Computed values

intermetallic Sc4AgAl3 (Pmmm), zirconium replacing scandium (ZrSc) (next to 8 Al), 1-in-16 replacement; PBEsol; density of states within about 0.4 eV of the Fermi level: 0.718 states/eV per atom
HfRuPtSi2 (hafnium ruthenium platinum silicide) (I-4m2); PBEsol; density of states within about 0.4 eV of the Fermi level: 0.361 states/eV per atom